DFT results

* TaTi2Se4Te2 (P3m1): HSE06+D3(BJ) (remark: doubtful: the average over energy may be far from the value at the Fermi level itself, and can even change the other way) density of states within about 0.2 eV of the Fermi level 0.423 states/eV per atom
* Hf4CrC2N3 (I4mm): hybrid DFT (HSE06) (remark: not the ground state) net moment 0.28 μB/atom
* Cs2WI6 (Fm-3m): DFT (r2SCAN) density of states within about 0.2 eV of the Fermi level 1.267 states/eV per atom, shear modulus (Hill average) 5.75 GPa, Young's modulus (Hill average) 14.70 GPa, elastic constant C11 15.98 GPa, elastic constant C12 8.68 GPa, elastic constant C44 7.79 GPa
* Ca4BiTe2Br (Cccm): hybrid DFT (HSE06) energy of formation -1.63 eV/atom
* In2Si2O7 (Fd-3m), +5.4% shear strain between [001] and [110]: DFT (PBEsol) energy relative to the unstrained cell 7.319 meV/atom, shear stress 4.552 GPa
* Cu2SnSTe2 (P3m1): r2SCAN-L volume 21.6 Å³/atom
* La2Cu2S5 (P42/m): DFT (PBEsol) volume 21.3 Å³/atom
* TaCu3 (Fm-3m): DFT (PBEsol) energy of formation 0.10 eV/atom
* MoCl6 (P-31m), at 0.5 GPa: GW (G₀W₀@r2SCAN) theoretical smallest direct gap 2.516 eV
* BaGa2B2O7 (R32): DFT (r2SCAN) theoretical smallest direct gap 4.547 eV
* In3Ga2BP6 (P3m1): GFN1-xTB (tight binding) (remark: without LO-TO splitting) top optical phonon 625 cm-1
* BaAgGa3 (I4mm): AM05 (remark: doubtful: it includes the strain energy of another functional's geometry) energy of formation -0.42 eV/atom
* CeNi (R-3m): DFT (PBEsol) density 9.629 g/cm³, mean distance to the nearest neighbour 2.866 Å, lattice constant a 2.923 Å, lattice constant c 13.90 Å, shortest distance from Ni to another atom 2.866 Å
* Hf3TaSe8 (P-3m1): TPSS theoretical band gap 0.00 eV
* FeRuPt4Ni4 (P4mm): PET-OMat-S (machine-learned potential) shear modulus (Hill average) 87.26 GPa, Young's modulus (Hill average) 230.7 GPa, elastic constant C11 346.8 GPa, elastic constant C12 140.2 GPa, elastic constant C13 179.3 GPa, elastic constant C33 257.9 GPa
* Cs2NaAsF6 (Fm-3m): PET-MAD-S 1.6 (machine-learned potential) bulk modulus 40 GPa
* Cu2HgSiS2TeSe (P1), -4.5% (001) biaxial strain: hybrid DFT (HSE06) mean electron mass 0.16 m_e
* Mn2FePtNi8 (Cm), -0.8% (100) biaxial strain: PET-OMat-S (machine-learned potential) energy relative to the unstrained cell 1.709 meV/atom, mean in-plane stress, positive in tension -2.937 GPa
* TiCuAgF8 (P3m1), at 16 GPa: DFT-LDA (remark: doubtful) net moment 0.00 μB/atom
* ZrVCu2Ga4 (P4mm), +1.5% uniaxial strain along [100]: hybrid DFT (HSE06) theoretical band gap 0.00 eV
* Tl2TeCl4Br2 (I4/mmm): DFT (PBEsol) volume 29.1 Å³/atom
* SrPb2Te3 (P-3m1): DFT (PBEsol) elastic Debye temperature 185.3 K
* Sn2GePb (I-42d): DFT (r2SCAN) density 6.448 g/cm³, mean distance to the nearest neighbour 2.733 Å, lattice constant a 6.456 Å, lattice constant c 12.78 Å, mean distance from the Pb site to its 4 nearest neighbours 2.908 Å
* Li2ReCl6 (P-31m): DFT-LDA (remark: not the ground state) largest spin moment on one atom 1.689 μB, shear modulus (Hill average) 12.24 GPa, Young's modulus (Hill average) 31.09 GPa, elastic constant C11 57.23 GPa, elastic constant C12 14.86 GPa, elastic constant C13 8.39 GPa
* Cu2ZnPbSe4 (I-42m): DFT (PBEsol) volume 23.4 Å³/atom
* Hf4C3Se (Cmmm): DFT (r2SCAN) density 12.16 g/cm³, mean distance to the nearest neighbour 2.338 Å, lattice constant a 6.935 Å, lattice constant b 9.682 Å, lattice constant c 3.372 Å, mean distance from the Se site to its 6 nearest neighbours 2.589 Å
* Mo3NbCN3 (Amm2), at the lattice parameters of Zr3NbCN3: DFT (r2SCAN) density of states within about 0.2 eV of the Fermi level 0.720 states/eV per atom
* BaMgPb (P4/nmm): PET-OMat-S (machine-learned potential) bulk modulus 25 GPa
* Mn3Co2Ni7 (Pmmm): DFT (PBEsol) lattice constant a 3.466 Å, lattice constant b 3.505 Å, lattice constant c 10.52 Å, density 9.018 g/cm³, mean distance to the nearest neighbour 2.459 Å, shortest distance from Mn to its first shell of neighbours 2.450 Å
* Co4Pt3 (Imm2): DFT (PBEsol) volume 12.6 Å³/atom
* C4H5BrClN3 (P-1), at 1 GPa: rVV10 (remark: doubtful) hole mass (harmonic mean over directions) 1.469 m_e
* Na2AlNiO4 (P2/m): hybrid DFT (HSE06) (remark: not the ground state) net moment 0.00 μB/atom